Computed values

- Co-Cu-Al compound Co₃CuAl₄ [P4/mmm, tetragonal]: r2SCAN min. optical phonon freq. at Γ (imag. as negative) 122.8 cm^-1
- Y-Au-Ga compound Y₂Au₂Ga [Cmmm, orthorhombic]: r2SCAN min. optical phonon freq. at Γ (imag. as negative) 62.28 cm^-1
- GeO₄Sn [Pmmm, orthorhombic]: MACE-MPA-0+D3(BJ) (machine-learned potential) min. optical phonon freq. at Γ (imag. as negative) 90.33 cm^-1
- titanium niobium selenide (TiNbSe₄) [P2/m, monoclinic]: rVV10 min. optical phonon freq. at Γ (imag. as negative) 99.63 cm^-1
- Zr-Ni-Cu compound ZrNiCu [I4mm, tetragonal], at the lattice parameters of TiNiCu: MACE-MPA-0 (machine-learned potential) min. optical phonon freq. at Γ (imag. as negative) 193.8 cm^-1
- Ag-Li compound Ag₅Li [Pmmm, orthorhombic], at the lattice parameters of Ag₅Cu: PBEsol min. optical phonon freq. at Γ (imag. as negative) 46.61 cm^-1
- Cl₄NaOTa [C2, monoclinic], biaxially strained by -2.4% in the (100) plane: rVV10 min. optical phonon freq. at Γ (imag. as negative) 18.53 cm^-1
- magnesium cyanamide [P6₃/mmc, hexagonal], strained +0.75% in shear between [11̄00] and [112̄0]: r2SCAN min. optical phonon freq. at Γ (imag. as negative) 35.54 cm^-1, lattice thermal conductivity at 300 K, averaged over x, y and z 22.32 W/m-K, phonon thermal conductivity perpendicular to the c-axis at 300 K 23.01 W/m-K, average lattice thermal conductivity of the isotopically pure crystal at 300 K 23.03 W/m-K
- Cd-Zr-Zn compound CdZrZn₂ [P4/mmm, tetragonal]: PET-MAD-S 1.6 (machine-learned potential) (remark: doubtful: it relaxed to a cell whose proportions differ from the given one's by over 8%) min. optical phonon freq. at Γ (imag. as negative) 92.88 cm^-1
- Li2Mg2SbBi [P4mm]: PBEsol+D3 min. optical phonon freq. at Γ (imag. as negative) 64.38 cm^-1
- Cd₅S₄Se [R3m, rhombohedral], at 6 GPa: PBEsol min. optical phonon freq. at Γ (imag. as negative) 16.98 cm^-1
- Ag2CdI4 [I-42m]: HSE06 min. optical phonon freq. at Γ (imag. as negative) 29.90 cm^-1
- BaBiO₆P [P312, trigonal]: PBEsol min. optical phonon freq. at Γ (imag. as negative) 92.63 cm^-1, average ε∞ 4.442, mean long-wavelength refractive index 2.108, birefringence (ne − no) -0.423
- AgCuBr6 [P312]: HSE06 min. optical phonon freq. at Γ (imag. as negative) -66.74 cm^-1
- Al₄As₄GaInP₂ [Cm, monoclinic]: r2SCAN min. optical phonon freq. at Γ (imag. as negative) 70.32 cm^-1, average ε∞ 8.760, mean long-wavelength refractive index 2.960
- manganese hexafluorotitanate [R3̄, rhombohedral], at the lattice parameters of MnNiF₆: r2SCAN min. optical phonon freq. at Γ (imag. as negative) 131.5 cm^-1
- In2O3 [P63/mmc]: SevenNet-l3i5 (machine-learned potential) min. optical phonon freq. at Γ (imag. as negative) 64.45 cm^-1
- lead copper oxide (PbCu₂O₃) [Cmmm, orthorhombic], at the lattice parameters of BaCu₂O₃: PBEsol (remark: doubtful: a control may not isolate what it is meant to, or may not be quite as described) min. optical phonon freq. at Γ (imag. as negative) -187.6 cm^-1
- GaInSTe [P3̄m1, trigonal], biaxially strained by -0.5% in the (0001) plane: rVV10 min. optical phonon freq. at Γ (imag. as negative) 19.47 cm^-1
- B₃O₆P [C2, monoclinic]: PET-OMAD-S (machine-learned potential) min. optical phonon freq. at Γ (imag. as negative) -53.65 cm^-1
- calcium zinc aluminum selenide (CaZn₂Al₂Se₆) [P1, triclinic]: PBEsol min. optical phonon freq. at Γ (imag. as negative) 50.60 cm^-1, average ε∞ 6.098, mean long-wavelength refractive index 2.469
- lanthanum sodium oxide (LaNaO₂) [R3̄m, rhombohedral]: PBEsol min. optical phonon freq. at Γ (imag. as negative) -56.25 cm^-1
- gallium aluminum nitride (GaAlN₂) [Pmmn, orthorhombic], at 2 GPa: PBEsol min. optical phonon freq. at Γ (imag. as negative) 154.8 cm^-1, lattice thermal conductivity at 300 K, averaged over x, y and z 19.01 W/m-K, average lattice thermal conductivity of the isotopically pure crystal at 300 K 19.12 W/m-K
- AlGa₂InS₄Se₂ [P1, triclinic], uniaxial strain ε = +1.6% along [010]: MACE-MPA-0 (machine-learned potential) min. optical phonon freq. at Γ (imag. as negative) 33.60 cm^-1
- MgSe₂Te₃Zn₄ [R3m, rhombohedral], at the lattice parameters of MgCd₄Se₂Te₃: r2SCAN min. optical phonon freq. at Γ (imag. as negative) 29.59 cm^-1
- Ba2Sr3Pd [Immm]: r2SCAN min. optical phonon freq. at Γ (imag. as negative) 29.72 cm^-1
- Zr-Pt-Ag compound ZrPt₂Ag [I4/mmm, tetragonal]: HSEsol min. optical phonon freq. at Γ (imag. as negative) 123.7 cm^-1
- ZnIn2TiO6 [R3], -4.5% uniaxial strain along [0001]: PBEsol min. optical phonon freq. at Γ (imag. as negative) 118.8 cm^-1, average ε∞ 5.585, mean long-wavelength refractive index 2.363, birefringence (ne − no) -0.174
- Ag₂CuS₄Sb [I4̄2m, tetragonal]: r2SCAN min. optical phonon freq. at Γ (imag. as negative) 42.08 cm^-1
- ZrTiAu [I4mm]: PET-OMat-S (machine-learned potential) min. optical phonon freq. at Γ (imag. as negative) 104.8 cm^-1
- ScTi2RuN [I4/mcm]: PBEsol min. optical phonon freq. at Γ (imag. as negative) -43.00 cm^-1
- tin selenide [R3̄m, rhombohedral]: r2SCAN+rVV10 min. optical phonon freq. at Γ (imag. as negative) 58.84 cm^-1